DFT results

| Crystal | Symmetry | System | Functional | Remark | Result |
|---|---|---|---|---|---|
| Nb5Ga3 | #140 | structure optimized with r2SCAN | LAK | - | mean Fermi velocity 3.63 ×10⁵ m/s |
| single Ta atom on freestanding 1H-NbS2 monolayer with an S divacancy formed by removing the top and bottom S atoms of one column | - | at its final position after adsorption | rev-vdW-DF2 | - | Bader charge of Ta 0.65 e; Hirshfeld moment of Ta 0.00 μB; net spin moment 0 μB; shortest Ta-S distance 2.42 Å; shortest Ta-Nb distance 2.52 Å |
| O(ads) on Ru(0001) precovered with acac (C5H7O2) at 2.5 ligands/nm² | - | 1.59 nm² cell, acac: acetylacetonate | optB88-vdW//rev-vdW-DF2 | the same calculation in rev-vdW-DF2 missed its lab check on clean surfaces | formation energy (against H2O(g) and H2(g)) -0.69 eV |
| the reaction CH3C(N)NCHO* + O* → CH3C(N)NCO* + OH* on Cu(111) | - | - | rev-vdW-DF2 | not checked against measurements | reaction energy (each species adsorbed separately) -0.04 eV |
| freestanding ZrO2 membrane with (-101) faces and 8 cation layers, derived from the monoclinic P21/c polymorph | - | under -3% biaxial strain, clean surfaces | LDA on r2SCAN+rVV10 geometries | not checked against measurements | surface energy (mean of both faces, relative to the equally strained crystal) 1.58 J/m²; energy relative to the bulk monoclinic (P21/c) phase without strain 431.0 meV per cation; energy of the equally strained crystal that it was cut from relative to the bulk monoclinic (P21/c) phase without strain 20.7 meV per cation; magnitude of the difference between its faces' vacuum levels 0.00 eV |
| AlN(10-10) with 1 ML NH2 atop surface Al and 1 ML H atop surface N (one per site) | - | band of the rock of NH2 bonded to Al (2 modes per cell) at the reacting site before the step N-H* + SiMe3(NMe2) → N-SiMe3* + HNMe2, lateral cell size 0.9 nm² | DFT (PBEsol) | not checked against measurements; less sure, as it couples to atoms that were held | infrared intensity (per cell, field normal to the surface) 0.9 km/mol |
| α-cristobalite SiO2(101) with 4.9 single Si-OH groups per nm² | - | reaction O-GaEt2* → O-GaHEt* + CH2=CH2 (β-hydride elimination; following O-H* + GaEt3 → O-GaEt2* + C2H6; the grafted Ga is bonded to one O and one OH of the surface), 1.63 nm² slab cell | r2SCAN+rVV10 | not checked against measurements | reaction energy (to the separated products) 1.88 eV; reaction energy (to the separated products, at the best site found) 1.43 eV; reaction energy (to the adsorbed products, before desorption) 1.34 eV; desorption energy of the gaseous product 0.54 eV |
| P42/nmc tetragonal ZrO2, Gd on 12.5% of cation sites, compensating O vacancies on 3.12% of O sites | - | on a (111) polar-phase template at -2% epitaxial strain, in its own energetically favored orientation, one Zr28Gd4O62 quasirandom configuration | r2SCAN+rVV10 | the tetragonal cell is distorted, and is tetragonal only on average | effective coordination number of Gd 7.8; mean bond length of Gd 2.354 Å; effective coordination number of Zr 6.8; mean bond length of Zr 2.151 Å; effective coordination number of O 3.5; mean bond length of O 2.170 Å |
| oxidative addition of HCl to Ir(acac)(CO)2 to form IrH(acac)Cl(CO)2 in the gas phase | - | acac: acetylacetonate | r2SCAN-D4//ωB97X-D3(BJ) | the same calculation in ωB97M-V missed its lab check on activation energies | activation enthalpy at 298 K (from separated reactants, singlet path) 53.8 kJ/mol |
| Si(111)(2×2) + 10.4 H/nm², adsorbed on the bare adatom–rest-atom surface | - | removal of one surface atom as SiH3(g), lateral cell area of 1.53 nm² | r2SCAN+rVV10 | not checked against measurements; a rebuilt layer, which a real surface needn't reach; an upper bound | removal energy (at the easiest site found, with any ligands taken from the surface) 3.01 eV |
| InGaZnO4 (amorphous, low density, 5.24 g/cm³) | - | In atom (bonded to 5 O; to 4 O without the defect; 2.41 Å from the defect) at interstitial H (charge -1; as a hydroxyl; nearest metals In at 2.4 Å, In at 2.5 Å, Zn at 2.6 Å, Zn at 2.8 Å and Ga at 3.1 Å) | r2SCAN meta-GGA | such values missed their lab check, which had only other elements; a learned potential made the glass; metals trap two of the electrons, and in HSE06 such forms are almost never as stable as charge +1; includes a lasting rearrangement of the glass | quadrupole coupling C_Q of ¹¹⁵In -207 MHz; field-gradient asymmetry η 0.24 |
| the aqueous cleavage of the Si-N bond of Si(NH2)3-NHCH3 (a cluster model of SiCN) by HF | - | 3 further explicit waters, etchant at 1 mol/L, associative path | DLPNO-CCSD(T)/CBS//B3LYP-D4 plus ωB97M-V/SMD solvation | this method missed its lab check; ωB97M-V's Si-N barriers are far below those from measured etch rates | Gibbs energy barrier at 25 °C (largest rise from the reactants or any minimum reached first) 26.7 kJ/mol; log10 of the Eyring rate per bond in s⁻¹ (25 °C, 1 mol/L of etchant) 8.1 |
| homogeneous gas reaction in which TiCl4 and Si2H6 swap ligands to yield TiHCl3 and SiH3SiH2Cl | - | - | transition-state theory with Eckart tunneling on ωB97M-V//ωB97X-D3(BJ) | not checked against measurements | log10 of the rate constant in cm³ molecule⁻¹ s⁻¹ (100 °C, high-pressure limit) -30.4; log10 of the rate constant in cm³ molecule⁻¹ s⁻¹ (200 °C, high-pressure limit) -26.8; log10 of the rate constant in cm³ molecule⁻¹ s⁻¹ (300 °C, high-pressure limit) -24.5; log10 of the rate constant in cm³ molecule⁻¹ s⁻¹ (400 °C, high-pressure limit) -22.8 |
| rhombohedral YOF | R-3m | Sb on Y's site | HSE06 hybrid DFT | - | distance from the Sb atom to its nearest neighbour, O (charge +2) 1.90 Å; displacement of the Sb atom from the lattice site (charge +2) 0.24 Å; distance from the Sb atom to its nearest neighbour, O (charge 0) 2.05 Å; displacement of the Sb atom from the lattice site (charge 0) 0.18 Å |
| surface reaction NH3_ads → NH2_ads + H_ads on single-crystal Ir(111) | - | - | harmonic transition-state theory on optB88-vdW//rev-vdW-DF2 | the same calculation in rev-vdW-DF2 missed its lab check on barriers | log10 of the forward rate constant in s⁻¹ (200 °C) 0.5; log10 of the forward rate constant in s⁻¹ (300 °C) 2.6; log10 of the forward rate constant in s⁻¹ (400 °C) 4.1; log10 of the backward rate constant in s⁻¹ (300 °C, per site at unit coverages) 5.4; log10 of the reaction probability per collision from the gas (300 °C) -2.5 |
| gaseous SeMe(vinyl)⁺ | - | doublet, cation of: methyl(vinyl)selenium | ωB97X-D3(BJ) | - | shortest Se-C distance (center to ligand) 1.832 Å; longest Se-C distance (center to ligand) 1.924 Å; C-Se-C angle 101 degrees |